Calculated properties

## CaLa2Co2 (Cmmm, No. 65)
r²SCAN results
electron occupation of the 5d subshell per lanthanum atom: 2.4
normalized first moment of the occupied La 5d projected density of states about E_F: -1.58 eV
electron occupation of the 4f subshell per lanthanum atom: 0.2
normalized first moment of the occupied La 4f projected density of states about E_F: -1.33 eV
electron occupation of the 3d subshell per cobalt atom: 7.8
normalized first moment of the occupied Co 3d projected density of states about E_F: -2.14 eV